DFT results

With r2SCAN+rVV10, we obtain for NH2 on p(2×1)-O/Mo(110), 0.5 ML O in threefold hollows (undissociated, 0.89 molecules/nm²) a net Bader charge on the adsorbate of -0.45 e, a work function change on adsorption of -0.31 eV and a magnitude of the adsorbate's Hirshfeld spin moment of 0.00 μB. With r2SCAN molecular dynamics, we obtain for the O PKA in silicon(IV) oxide (SiO2) (α-quartz type, PKA coordinated by 2 Si, 180-atom supercell, 0 K, recoil direction [0.1 0.09 -0.19 1], 54° from the direction to a bonded neighbor, impact parameter 1.3 Å with the Si atom 1.0 Å ahead) (remark: this method missed its lab check in oxides) a threshold displacement energy (for any lasting damage) of 15.0 eV and a threshold displacement energy (for a Frenkel pair, not necessarily of the struck atom) of 15.0 eV. Calculations on the gas-phase reaction MoCpEt(CO)3 + NH3 → MoEt(NH2)(CO)3 + CpH with r2SCAN-D4//PBE0-D3(BJ) (remark: not checked against measurements; the saddle lies below the separated products; the barrier from the reactants' complex may be much higher) yield an activation enthalpy at 298 K (one step, from separated reactants) of 160.7 kJ/mol. Calculations on F at the Σ3 (111)[1-10] symmetric tilt grain boundary in fcc Ir (one solute atom per 0.77 nm²) with GGA-PBEsol (remark: the same calculation in r2SCAN missed its lab check) yield a segregation energy from a substitutional site in bulk Ir (negative if bound) (most stable site) of -0.30 eV. With r2SCAN+rVV10, we obtain for one W atom on free-standing graphene with a divacancy whose 4 rim atoms are replaced by N (at the transition state for passing through) (remark: the spin state depends on the k-mesh) a Hirshfeld moment of W of 2.01 μB and a net spin moment of 2 μB. With rev-vdW-DF2, we obtain for Mo in place of one Rh atom 4.5 Å below the stepped Rh(211) surface (remark: this method missed its lab check on pure metals) a substitution energy (Mo taken from solid Mo, Rh returned to solid Rh) of -0.85 eV. With RPBE on r2SCAN geometries, we obtain for one impact of a neutral 8 eV He atom on bare W(100) (incident along the normal, on a line that passes 0.77 Å from W at the top and 1.23 Å from W 1.5 Å below the top, slab at 0 K, at the moment of the greatest force on the projectile) (remark: not checked against measurements; one trajectory, not a mean) a potential energy (relative to the slab at rest and the projectile far away) of 6.35 eV. With HISS, we obtain for substitutional Cl at the O site in a-InGaZnO with In:Ga:Zn = 1:1:4 (mean over sites, Fermi level at the conduction band minimum, against ½Cl2 and ½O2) (remark: a learned potential made the glass; not checked against measurements; some of its traps are shallow in r2SCAN, and may ionise in a larger cell) a formation energy (charge -1) of 2.69 eV. Calculations on an In atom (bonded to 5 O; to 6 O without the defect; 2.65 Å from the defect) at an O vacancy (charge +2; the missing O was bonded to 3 In and 1 Zn; nearest metals In at 2.4 Å, In at 2.6 Å, Zn at 2.8 Å, In at 3.2 Å and Zn at 3.3 Å) in underdense amorphous InGaZnO4 of density 5.24 g/cm³ with LAK on r2SCAN geometries (remark: such values missed their lab check, which had only other elements; a learned potential made the glass; includes a lasting rearrangement of the glass) yield a quadrupole coupling C_Q of ¹¹⁵In of 325 MHz. Calculations on CHCN* dissociation to CH* + CN* on RuAl(100)-Al with rev-vdW-DF2 (remark: not checked against measurements) yield a reaction energy (each species adsorbed separately) of 1.07 eV. Calculations on gaseous CoI2 (name: cobalt diiodide) with ωB97M-V//ωB97X-D3(BJ) (remark: not checked against measurements; probably a little low, as the bonds to iodine come out too short) yield a vertical electron affinity of 2.86 eV and an anion vertical detachment energy of 2.96 eV. Calculations on the Al interstitial in C-type scandium(III) oxide with HSE (remark: a lower state may be missing; this method missed its lab check) yield a highest stable charge of 3 e and a lowest stable charge of 0.00 e.